Formula	System	Theory	Remark	⁷¹Ga QCC (C_Q) [MHz]	Asymmetry parameter η of the electric field gradient tensor
amorphous mixed oxide of indium, gallium and zinc in the atomic proportions 1:2:1	Ga atom (bonded to 4 O; 3.33 Å from the defect) at an O vacancy (charge 0; the missing O was bonded to 2 Ga and 1 Zn; nearest metals Zn at 1.6 Å, Ga at 1.6 Å, Ga at 1.6 Å, Ga at 3.1 Å and Ga at 3.3 Å)	r2SCAN	such values missed their lab check; a learned potential made the glass	-7.8	0.24